Task: estimate the DFT-PBEsol result for ordered Al₀.₂₅Ga₀.₇₅P (P-43m, no. 215) (remark: doubtful: it includes the strain energy of another functional's geometry).
Answer: energy of mixing from AlP and GaP in the F-43m structure 2.873 meV/atom